DFT results

According to r²SCAN, the Pd-Au-Bi compound Pd₈AuBi₂ (space group Imm2) has a field gradient Vzz (Bi) of 18.7 ×10²¹ V/m², a field gradient's asymmetry (Bi) of 0.88, a quadrupole coupling size (Bi) of 190 MHz and a highest NQR line (Bi) of 29.6 MHz.
At the r²SCAN level, the beryllium indium fluoride BeInF₃ (space group Pnma) shows an energy above hull of 72 meV/atom, a cohesive energy of 4.55 eV/atom and a density of 4.13 g/cm³.
At the r2SCAN+rVV10 level, the cesium beryllium zirconium selenide Cs₂BeZrSe₄ (space group Fddd) shows a volume of 34 Å³/atom.
At the HSE level, LaUPu2O8 (space group Pmmm) shows a calculated band gap of 1.5 eV.
According to r²SCAN, K2USnO6 (space group Fm-3m) has an electron density of states mass of 47 m_e, an effective density of conduction states at 300 K of 8e+21 per cm³, a distance to the next conduction band of 0.67 eV, a hole mass of 4.7 m_e, a hole density of states mass of 17 m_e and an effective density of valence states at 300 K of 1.8e+21 per cm³.
At the r²SCAN level, O₉P₂Sr₂Te (space group P-1) shows an elastic constant (C44) of 40.3 GPa, an elastic constant (C55) of 36.2 GPa, an elastic constant (C66) of 14.9 GPa, an elastic constant (C14) of 3.2 GPa, an elastic constant (C15) of -2.3 GPa and an elastic constant (C16) of 2.6 GPa.
At the r²SCAN level, the Hf-Zr-Zn compound Hf₅ZrZn₄ (space group P4/mmm) shows a mean interband ε2 from 800 to 2500 nm of 35.
At the r2SCAN+rVV10 level, the strontium tin chloride SrSnCl₄ (space group I-4m2) shows an electrons per atom (filled shells, Sn 5s) of 1.9, a band centre from the valence band top (filled shells, Sn 5s) of -5.24 eV, an electrons per atom (filled shells, Sn 5p) of 1.3, an electrons per atom (filled shells, Cl 3p) of 5.6 and a band centre from the valence band top (filled shells, Cl 3p) of -3.18 eV.
According to r²SCAN, the Y-Zr-Ag compound YZrAg₄ (space group P4/mmm) has a calculated band gap of 0.0 eV.
According to r²SCAN, Sr5Si3 (space group I4/mcm) has an absorption of a small sphere in water (400 to 700 nm) of 14 μm²/μm³ and an absorption of a small sphere in water (700 to 1350 nm) of 3.9 μm²/μm³.
At the r²SCAN level, AsGeIr₂La (space group P4/nmm) shows an absorption of a small sphere in water (400 to 700 nm) of 15 μm²/μm³ and an absorption of a small sphere in water (700 to 1350 nm) of 6.3 μm²/μm³.
At the r²SCAN level, Y2CuGa (space group P4/mmm) shows a resistivity times mean free path along worst axis of 16.0 ×10⁻¹⁶ Ω m².